Compound; Space group; Case; Functional; Remark; Result
ZrTi₂Ni₃Si₃; #156; lattice fixed to that of ZrTi₂Pt₃Si₃; r²SCAN; without LO-TO splitting; highest zone-center phonon 278 cm⁻¹
CdIn₂SiAsP₃; #8; -; PBEsol; -; "hole mass (harmonic mean over directions) 0.220 m_e; shear modulus (Hill average) 33.74 GPa; Young's modulus (Hill average) 87.25 GPa; highest zone-centre vibration of the computed cell 450.5 cm⁻¹; energy of mixing from CdIn2SiAs4 and CdIn2SiP4 in the I-42m structure 2.993 meV/atom; Poisson's ratio (Hill average) 0.293"
ordered MnIn₀.₅Ga₀.₅; #123; -; WC; -; calculated band gap 0.00 eV
ordered Sc₀.₂Ga₀.₈N; #119; -; MACE-MPA-0 (machine-learned potential); -; "shear modulus (Hill average) 72.62 GPa; Young's modulus (Hill average) 187.2 GPa; elastic constant C11 304.2 GPa; elastic constant C12 40.83 GPa; elastic constant C13 114.4 GPa; elastic constant C33 188.0 GPa"
Pb₃FeNb₂O₉; #164; lattice fixed to that of Ba₃FeNb₂O₉; PBEsol; -; calculated band gap 0.00 eV
Sc₄S₂TeSeH₄; #12; -; PBEsol; without LO-TO splitting; highest zone-center phonon 1205 cm⁻¹
Sc₂SSe₂; #166; -; HSE06+D3; -; calculated smallest direct gap 2.806 eV
ordered AuIn₀.₅Al₀.₅Se₂; #82; -; r²SCAN+D4; -; volume 25.6 Å³ per atom